Computed values

A neutral missing silicon atom (next to 2 Ge and 2 Si) in GeSi3 in Pmm2 (32-atom supercell) was studied in r2SCAN (remark: doubtful: the moment doesn't fit the electron count, so bands are partly filled on this k-mesh), where its calculated maximum bandgap in the neighbourhood of the Fermi energy equals 0.258 eV and its calculated gap between the highest occupied and lowest unoccupied levels equals 0.000 eV.
Within DD-PBE0, a neutral missing hydrogen atom in CsRbHCl in R3m (28-atom supercell) is found to have a calculated maximum bandgap in the neighbourhood of the Fermi energy of 3.084 eV, a calculated gap between the highest occupied and lowest unoccupied levels of 2.274 eV, a net magnetic moment of the simulation cell (spin only) of 1 μ_B and a maximum site-projected spin moment of 0.016 μ_B.
Within MN12-SX, GaAl3As4 in R3m is found to have a calculated maximum bandgap in the neighbourhood of the Fermi energy of 1.969 eV and a calculated gap between the highest occupied and lowest unoccupied levels of 1.969 eV. Measurements on Ga0.25Al0.75As (alloy, F-43m) find a band gap of 2.0 eV (300 K, indirect, Schottky barrier photoresponse).
Manganese on the iron site (site 1 of 2) in iron(III) chloride in P1 (1 out of 8) was studied in HSE06+D3(BJ), where its calculated maximum bandgap in the neighbourhood of the Fermi energy equals 2.138 eV, its calculated gap between the highest occupied and lowest unoccupied levels equals 2.138 eV, its net magnetic moment of the simulation cell (spin only) equals 1 μ_B and its maximum site-projected spin moment equals 3.984 μ_B.
Within HSE06, boron on the silicon site in gittinsite (CaZrSi2O7) (1 out of 6) is found to have a calculated maximum bandgap in the neighbourhood of the Fermi energy of 3.800 eV, a calculated gap between the highest occupied and lowest unoccupied levels of 2.457 eV, a net magnetic moment of the simulation cell (spin only) of 1 μ_B and a maximum site-projected spin moment of 0.676 μ_B.
Within HSE06, O substituting for S in Cs3KS2 in P-4m2 (1 in 8) is found to have a calculated maximum bandgap in the neighbourhood of the Fermi energy of 2.550 eV and a calculated gap between the highest occupied and lowest unoccupied levels of 2.550 eV.
Within HSE06, bismuth on the germanium site in Tl2GeS3 in P-1 (1 out of 6) is found to have a calculated maximum bandgap in the neighbourhood of the Fermi energy of 1.901 eV and a calculated gap between the highest occupied and lowest unoccupied levels of 0.000 eV. In the lab, undoped Tl2GeS3 (P-1) shows a band gap of 2.3 eV.
Bismuth on the tin site in AgCuHgSnS4 in I-4 (1 out of 4) was studied in r2SCAN, where its calculated maximum bandgap in the neighbourhood of the Fermi energy equals 0.311 eV and its calculated gap between the highest occupied and lowest unoccupied levels equals 0.000 eV.
MgPtO3 in R3c was studied in HSE06, where its calculated maximum bandgap in the neighbourhood of the Fermi energy equals 2.798 eV and its calculated gap between the highest occupied and lowest unoccupied levels equals 2.798 eV.
Within optB86b-vdW, tantalum on the molybdenum site in zirconium molybdate in C2/m (1 out of 8) (remark: doubtful: the cells may differ in a second way, such as a distortion that only some of them made, so their differences needn't come from the stated change) is found to have a calculated maximum bandgap in the neighbourhood of the Fermi energy of 2.667 eV and a calculated gap between the highest occupied and lowest unoccupied levels of 0.337 eV.
Sb substituting for Ge (site 2 of 2) in Ge2Bi2Te5 in R3m (1 in 8) was studied in r2SCAN+rVV10, where its calculated maximum bandgap in the neighbourhood of the Fermi energy equals 0.238 eV and its calculated gap between the highest occupied and lowest unoccupied levels equals 0.000 eV.
Within HSE06, Mn substituting for Si in chalcopyrite ZnSiP2 in I-42d (1 in 10) is found to have a calculated maximum bandgap in the neighbourhood of the Fermi energy of 1.069 eV, a calculated gap between the highest occupied and lowest unoccupied levels of 0.123 eV, a net magnetic moment of the simulation cell (spin only) of 3 μ_B and a maximum site-projected spin moment of 3.761 μ_B. When undoped ZnSiP2 (chalcopyrite, I-42d) is measured, the band gap is 2.17 eV.